{"formula": "CdHg2ZnS4", "sg": "I-42m", "case": "(100) surface, 5.7 Å film", "xc": "r2SCAN+SOC", "remark": "doubtful: it includes the strain energy of another functional's geometry", "surface energy per unit area [J/m2]": 0.74}
{"formula": "Pd2AuSnSb", "sg": "No. 156", "xc": "r²SCAN", "mean density of states in a window of roughly ±0.4 eV centred on EF [states/eV per atom]": 0.371}
{"formula": "Cs2RbAsF6", "sg": "No. 225", "case": "(110) facet, 10.0 Å slab", "xc": "r2SCAN-L", "ionization energy [eV]": 5.04}
{"formula": "La2Cu2O5", "sg": "No. 55", "case": "(010) facet, 10.4 Å slab", "xc": "MACE-MPA-0 (machine-learned potential)", "surface energy per unit area [J/m2]": 0.48}
{"formula": "Pd3AuSn2Sb6", "sg": "No. 148", "xc": "GGA-PBEsol", "mean density of states in a window of roughly ±0.4 eV centred on EF [states/eV per atom]": 0.440}
{"formula": "ZrCo2Zn", "sg": "Fm-3m", "case": "neutral Co-on-Zr antisite, 32-atom cell", "xc": "MVS", "mean density of states in a window of roughly ±0.4 eV centred on EF [states/eV per atom]": 0.832, "electron spin polarization in an energy window around EF [%]": -27.07, "net spin magnetisation per cell [Bohr magnetons]": 9.915, "highest spin magnetic moment among all atomic sites [Bohr magnetons]": 2.148}
{"formula": "MgZnSSe", "sg": "P63mc", "case": "(10-10) surface, 10.4 Å film", "xc": "HSE", "surface energy per unit area [J/m2]": 0.55}
{"formula": "ordered MgSn0.5Si0.5As2", "sg": "No. 82", "xc": "r²SCAN", "vt (polycrystal) [km/s]": 2.663, "θD from elastic constants [K]": 300.8}